Within RPBE on r²SCAN geometries, a substitutional Mg impurity at the Ti site in titanium aluminum carbide (Ti2AlC) in No. 194 (remark: not checked against measurements) is found to have a solution energy of Mg relative to bulk Mg and bulk Ti of 2.43 eV. Within optB86b-vdW on r²SCAN geometries, a substitutional Ga impurity at the P site in molybdenum phosphide (MoP) in No. 187 (element-rich limits at μ_i = μ_i(pure element) or where a vacancy formation energy reaches zero, other compounds neglected) (remark: not checked against measurements) is found to have a solution energy of Ga under Mo-rich conditions, relative to bulk Ga of 0.14 eV and a solution energy of Ga under P-rich conditions, relative to bulk Ga of 1.51 eV. Within HSE06 on r²SCAN geometries, an interstitial Tl atom in fluorinated silicate glass (SiOF) containing 7% F (q = 0, average of the lowest-energy sites of the cells) (remark: not checked against measurements; the glass is a bond-switching model) is found to have an E_sol (ref. free Tl atom) of 0.11 eV. A substitutional In impurity at the Zr site in zirconium nitride (ZrN) in No. 225 was studied in RPBE on r²SCAN geometries (remark: not checked against measurements), where its solution energy of In relative to bulk In and bulk Zr equals 5.15 eV. Within r²SCAN, the bound S–vacancy pair, with the vacancy on the Al site, in intermetallic RhAl in No. 221 (S coordination: 8 Rh + 5 Al, vacancy E_f included, S ref.: H2S with H2 evolved, Al ref.: pure element) (remark: not checked against measurements) is found to have a solution energy without ZPE correction of 4.53 eV and a solution energy E_sol including zero-point energy of 4.44 eV. an added Au atom in a-Ta4N (geometry-optimized from the largest cavities, site average) was studied in r²SCAN (remark: not checked against measurements; a learned potential made the glass), where its solution energy relative to bulk Au equals -0.44 eV. Within HSE06 on r²SCAN geometries, an added Ti atom in a-Si2N2O (+1 charge state, Fermi level at the middle of the gap, averaged over supercells using the most stable site in each) (remark: not checked against measurements; a learned potential made the glass; the guest binds to a flaw of the glass in some cells; the glass settled further in some cells) is found to have an E_sol (ref. free Ti atom) of -5.24 eV. Within RPBE on r²SCAN geometries, a substitutional K impurity at the Ir site in iridium silicide (IrSi) in No. 62 (element-rich limits at μ_i = μ_i(pure element) or where a vacancy formation energy reaches zero, other compounds neglected) (remark: not checked against measurements) is found to have a solution energy of K under Ir-rich conditions, relative to bulk K of 5.47 eV and a solution energy of K under Si-rich conditions, relative to bulk K of 4.15 eV. Interstitial Cr in tantalum carbide (Ta2C) in No. 164 was studied in optB86b-vdW on r²SCAN geometries (remark: not checked against measurements), where its solution energy of Cr relative to bulk Cr equals 4.83 eV. an added Zr atom in a-HfO2 (+3 charge state, Fermi level at the middle of the gap, averaged over supercells using the most stable site in each) was studied in r²SCAN+rVV10 on r²SCAN geometries (remark: not checked against measurements; a learned potential made the glass; charge or spin leaves the guest in some cells), where its solution energy relative to bulk Zr equals -3.19 eV and its E_sol (ref. free Zr atom) equals -9.15 eV. Interstitial Sb in tantalum aluminum carbide (Ta2AlC) in No. 194 was studied in PBEsol on r²SCAN geometries (remark: not checked against measurements; it pushes an atom of Al off its site), where its solution energy of Sb relative to bulk Sb equals 2.92 eV. Interstitial Rh in titanium aluminum nitride (TiAlN2) in No. 141 (ordered alloy) was studied in r²SCAN (remark: not checked against measurements), where its solution energy of Rh relative to bulk Rh equals 8.34 eV. Within RPBE on r²SCAN geometries, a substitutional Au impurity at the Si site in nickel silicide (NiSi2) in No. 225 (element-rich limits at μ_i = μ_i(pure element) or where a vacancy formation energy reaches zero, other compounds neglected) (remark: not checked against measurements) is found to have a solution energy of Au under Ni-rich conditions, relative to bulk Au of -0.27 eV and a solution energy of Au under Si-rich conditions, relative to bulk Au of 0.20 eV. A substitutional Ti impurity at the Ni site in nickel silicide (Ni2Si) in No. 62 (lowest-energy inequivalent site) was studied in PBEsol on r²SCAN geometries (remark: not checked against measurements), where its solution energy of Ti relative to bulk Ti and bulk Ni equals 0.35 eV. Within PBEsol on rescaled r²SCAN geometries, interstitial F in Nb2N in P-31m (most stable site, F taken from HF with release of H2) (remark: not checked against measurements) is found to have a solution energy without ZPE correction of 2.40 eV and a solution energy including r2SCAN zero-point energy of 2.37 eV. Within RPBE on r²SCAN geometries, a substitutional Os impurity at the Ir site in iridium oxide (IrO2) in No. 136 (element-rich limits at μ_i = μ_i(pure element) or where a vacancy formation energy reaches zero, other compounds neglected) (remark: not checked against measurements) is found to have a solution energy of Os under Ir-rich conditions, relative to bulk Os of -0.52 eV and a solution energy of Os under O-rich conditions, relative to bulk Os of -2.35 eV. Within PBEsol on r²SCAN geometries, a substitutional Cd impurity at the Al site in intermetallic OsAl in No. 221 (element-rich limits at μ_i = μ_i(pure element) or where a vacancy formation energy reaches zero, other compounds neglected) (remark: not checked against measurements) is found to have a solution energy of Cd under Os-rich conditions, relative to bulk Cd of 2.52 eV and a solution energy of Cd under Al-rich conditions, relative to bulk Cd of 3.22 eV. The bound P–vacancy pair, with the vacancy on the C site, in tungsten carbide (WC) in No. 187 (P coordination: 6 W + 8 C, vacancy E_f included, P ref.: PH3 with H2 evolved, C ref.: pure element) was studied in RPBE on rescaled r²SCAN geometries (remark: not checked against measurements), where its solution energy without ZPE correction equals 1.29 eV and its solution energy including r2SCAN zero-point energy equals 1.16 eV. A substitutional K impurity at the Ti site in titanium aluminum nitride (Ti2AlN) in No. 194 was studied in r²SCAN (remark: not checked against measurements), where its solution energy of K relative to bulk K and bulk Ti equals 6.00 eV. Within r²SCAN, Ca on Ta's site in TaN in P-6m2 (remark: not checked against measurements; a structure wasn't relaxed in its final electronic state) is found to have a solution energy of Ca relative to bulk Ca and bulk Ta of 2.87 eV. an added Au atom in a-SiO2 (+1 charge state, Fermi level at the middle of the gap, averaged over supercells using the most stable site in each) was studied in PBEsol on r²SCAN geometries (remark: not checked against measurements; a learned potential made the glass), where its solution energy relative to bulk Au equals 3.20 eV and its E_sol (ref. free Au atom) equals -0.53 eV. an added Ni atom in a-Al2SiO5 (+1 charge state, Fermi level at the middle of the gap, averaged over supercells using the most stable site in each) was studied in DD-PBE0 on r²SCAN geometries (remark: not checked against measurements; a learned potential made the glass), where its E_sol (ref. free Ni atom) equals -2.93 eV. One N2 molecule in Ta3N5 with an amorphous structure (min.-energy site, 1 cell, d(center–nearest atom) = 1.84 Å in pristine glass, min. contact d(N···N) = 2.31 Å) was studied in r²SCAN+rVV10 (remark: not checked against measurements; a learned potential made the glass; bonds of the glass change; for the intact gas, which may also react with the glass), where its dissolution energy (referenced to the free gas, negative if favorable) equals 1.19 eV and its ZPE correction to E_sol equals 0.07 eV. Within r²SCAN, the bound I–vacancy pair, with the vacancy on the Ni site, in nickel silicide (NiSi) in No. 62 (I coordination: 5 Ni + 4 Si, one Si shifted from Si site to Ni site, includes vacancy creation, reference states: gaseous I2 for I, pure element for removed Ni) (remark: not checked against measurements) is found to have a solution energy without ZPE correction of 6.77 eV and a solution energy E_sol including zero-point energy of 6.79 eV. Within PBEsol on r²SCAN geometries, an extra Tl atom in amorphous Al2O3 (charge +3, Fermi level at mid-gap, mean over cells' lowest sites) (remark: not checked against measurements; a learned potential made the glass) is found to have a solution energy relative to bulk Tl of 4.42 eV and an E_sol (ref. free Tl atom) of 2.04 eV. an additional iridium atom in an amorphous SiBCN matrix containing 8% hydrogen (-1 charge state, Fermi level at the middle of the gap, averaged over supercells using the most stable site in each) was studied in r²SCAN (remark: not checked against measurements; the glass is a bond-switching model; the guest binds to a flaw of the glass in some cells; the glass settled further in some cells), where its solution energy relative to bulk Ir equals -0.19 eV and its E_sol (ref. free Ir atom) equals -7.29 eV. Within r²SCAN, the bound P–vacancy pair, with the vacancy on the Al site, in intermetallic Ru2Al3 in No. 139 (lowest-energy V_Al site, P coordination: 5 Ru + 5 Al, incl. E_f(V_Al), μ_P from PH3 with H2 released, μ_Al from pure Al) (remark: not checked against measurements) is found to have a solution energy without ZPE correction of -0.08 eV and a solution energy E_sol including zero-point energy of -0.26 eV. A substitutional Au impurity at the C site in vanadium aluminum carbide (V2AlC) in No. 194 was studied in PBEsol on r²SCAN geometries (remark: not checked against measurements), where its solution energy of Au relative to bulk Au and diamond equals 7.17 eV. Within optB86b-vdW on r²SCAN geometries, a substitutional Sn impurity at the Si site in palladium silicide (Pd2Si) in No. 189 (lowest of the nonequivalent sites, elemental-reference or zero-vacancy-energy bounds for the rich limits, equilibrium with other compounds disregarded) (remark: not checked against measurements) is found to have a solution energy of Sn under Pd-rich conditions, relative to bulk Sn of -1.54 eV and a solution energy of Sn under Si-rich conditions, relative to bulk Sn of 0.48 eV. Within PBEsol on r²SCAN geometries, interstitial Si in zirconium carbide (ZrC) in No. 225 (remark: not checked against measurements) is found to have a solution energy of Si relative to bulk Si of 4.81 eV. In on Nb's site in NbN in P-6m2 (rich limits set by the pure elements or spontaneous vacancies, ignoring other compounds) was studied in PBEsol on r²SCAN geometries (remark: not checked against measurements), where its solution energy of In under Nb-rich conditions, relative to bulk In equals 5.07 eV and its solution energy of In under N-rich conditions, relative to bulk In equals 2.41 eV. One N2 molecule in GeS2 with an amorphous structure (lowest-energy interstitial site of one cell, centre 3.3 Å from the nearest pristine host atom, shortest contact with the host N···Ge 2.98 Å) was studied in PBE0-D3(BJ) on r²SCAN+rVV10 geometries (remark: not checked against measurements; a learned potential made the glass), where its dissolution energy (referenced to the free gas, negative if favorable) equals -0.18 eV.